DFT results

When substitutional vanadium on the Hf site in KHfS$_{2}$F (P2$_{1}$/m) (in the growth that favours it most) is calculated with r2SCAN with HSE06 band edges, the formation energy with Fermi level in mid gap is 0.92 eV.